Q: What does optB88-vdW//rev-vdW-DF2 give for the reaction Si2H6* → 2 SiH3* on Ni-terminated δ-Ni2Si(100) (axes b < a < c) precovered with 5.7 Cl per nm² (1.05 nm² cell) (remark: not checked against measurements; the layer rearranges into a higher form than its reference, and a lower one may exist; it may split as it lands)?
A: The reaction energy with each species adsorbed separately is -1.10 eV.

Task: estimate the binary-encounter-Bethe (BEB) theory on G0W0 levels//ωB97X-D3(BJ) result for gaseous SiHCl2 (name: dichlorosilyl radical) (remark: not checked against measurements).
Answer: Maxwell-averaged electron ionisation rate coefficient ⟨σv⟩ at T_e = 2 eV 2.5e-16 m³/s, Maxwell-averaged electron ionisation rate coefficient ⟨σv⟩ at T_e = 3 eV 2.2e-15 m³/s, Maxwell-averaged electron ionisation rate coefficient ⟨σv⟩ at T_e = 5 eV 1.5e-14 m³/s and Maxwell-averaged electron ionisation rate coefficient ⟨σv⟩ at T_e = 10 eV 7.6e-14 m³/s

Q: What does r2SCAN on r2SCAN+rVV10 geometries give for a Ga atom (in Cl2Ga; bonded to 2 Cl, and to 2 O of the surface) of the adsorbed product of the step O-H* + GaCl3 → O-GaCl2* + HCl on hydroxylated wurtzite ZnO(0001) (5.6 bridging OH/nm²) (coverage 0.92 per nm²) (remark: the slab has an unscreened polarization field; the product may have lower forms)?
A: The Q_Bader of Ga (ground state) is 1.74 e, the final-state Bader charge of Ga, including the core-hole charge is 2.06 e and the increase in the adsorbate's Bader electron population with the core hole (an overestimate of the charge transfer) is 0.38.

Q: What does r2SCAN give for an O atom (bonded to 1 In, 2 Ga and 1 Zn; 3.49 Å from the defect) at interstitial H (charge -1; as H on metal; nearest metals Ga at 1.6 Å, Ga at 1.8 Å, Ga at 2.8 Å, In at 3.0 Å and Ga at 3.2 Å) in a-InGaZnO (In:Ga:Zn = 1:2:1) (remark: such values missed their lab check; a learned potential made the glass; usually not the lowest form at this charge)?
A: The ¹⁷O quadrupole coupling C_Q (eQV_zz/h) is -2.26 MHz and the electric field gradient asymmetry parameter is 0.31.

Q: What does harmonic transition-state theory on optB88-vdW//rev-vdW-DF2 give for *N₂H₄ → *NH₂NH + *H on CH₂CHCH₂*-precovered Ir(211), 1.8 CH₂CHCH₂* nm⁻² (1.09 nm² cell) (remark: the same calculation in rev-vdW-DF2 missed its lab check on clean surfaces' barriers; any barrier to entering the layer is left out)?
A: The log10 of the reactive sticking probability at 300 °C, assuming no blocking by the layer is 0.0.

Task: estimate the ωB97M-V/C-PCM//B3LYP-D4 result for Zr silicate Zr-O scission by OH⁻ (ZrF₃-OSi(OH)₃ cluster, aqueous phase) (3 further explicit waters, etchant at 1 mol/L, hydrolysis) (remark: this method missed its lab check; the metal has fewer neighbors than in many solids, so may react far more easily than its film; the metal may hold too few waters; ωB97M-V's barriers on metals are below measured ones; forms with a further bridge, which can be much lower, were left out).
Answer: overall free-energy barrier ΔG‡ (25 °C, largest climb from the reactants or any earlier minimum) 63.1 kJ/mol and log10 k (Eyring, per bond, k in s⁻¹, 25 °C, 1 M etchant) 1.7

Q: What does HSE06 ΔSCF on r2SCAN geometries give for a Zn atom (neighbours O at 2.07, 2.10, 2.10 and 2.27 Å; H at 1.66 Å; nearest metal Ga at 3.04 Å; 1.66 Å from the defect) at interstitial H (charge -1; as H on metal; nearest metals Zn at 1.7 Å, Zn at 1.7 Å, Ga at 3.1 Å, Ga at 3.2 Å and Ga at 3.4 Å) in a-Ga-Zn-O (cation ratio Ga:Zn = 1:1) (remark: not checked against measurements; a learned potential made the glass; usually not the lowest form at this charge; without the cell's charged background, about 0.2 eV higher per unit of positive charge)?
A: The Zn 2p chemical shift in binding energy, referenced to the average of all Zn sites in the defect-free film is -0.46 eV.

Q: What does r2SCAN + harmonic transition-state theory give for a Ga dangling bond (backed by two As and one O) near the interface of Al2O3 on cation-terminated In0.5Ga0.5As(001) (0.5 Å into the In0.5Ga0.5As from interface 2, the lower cation-terminated (001) face of In0.5Ga0.5As against Al2O3, total charge 0, reaction: Ga-Cl + H2O → Ga-OH + HCl) (remark: one path at one site in one model; only H's modes are counted; no tunnelling; not checked against measurements)?
A: The forward H/D kinetic isotope effect at 125 °C is 3.2 and the forward H/D kinetic isotope effect at 400 °C is 2.1.